DFT results

We ran ωB97M-V//r2SCAN+rVV10 on tetrakis(dimethylamido)hafnium adsorbed on a full inhibitor layer of ethanethiol (bound by EtSH + OH* → C2H5S* + H2O; 3.3 per nm²) on OH-terminated amorphous HfO₂ (6.7 OH nm⁻²) (in-plane cell area 1.19 nm²) (remark: not checked against measurements; one patch of a glass that a learned potential made) and found that its molecular adsorption energy (negative if bound) is -1.00 eV.

When tetrakis(dimethylamido)hafnium adsorbed on a full inhibitor layer of acetic acid (bound by AcOH + OH* → C2H3O2* + H2O; 3.9 per nm²), less one molecule per cell, on OH-terminated amorphous Ta₂O₅ (4.7 OH nm⁻²) (in-plane cell area 1.27 nm²) is calculated with rev-vdW-DF2//r2SCAN+rVV10 (remark: not checked against measurements; one patch of a glass that a learned potential made; the slab has a lower form), the molecular adsorption energy (negative if bound) is -1.24 eV.

When CF3C2H4SH adsorbed on OH-terminated amorphous SiO₂ (4.1 OH nm⁻²) (in-plane cell area 1.45 nm²) is calculated with r2SCAN+rVV10 (remark: not checked against measurements; one patch of a glass that a learned potential made; the slab has a lower form), the molecular adsorption energy (negative if bound) is -0.82 eV.

When NH3 adsorbed on a full inhibitor layer of aniline (bound by aniline → C6H6N* + ½ H2; 1.9 per nm²) on Ru (0001), bare (in-plane cell area 1.57 nm²) is calculated with RPBE//r2SCAN+rVV10 (remark: r2SCAN+rVV10 missed its lab check on layers' densities and losses), the molecular adsorption energy (negative if bound) is -0.09 eV.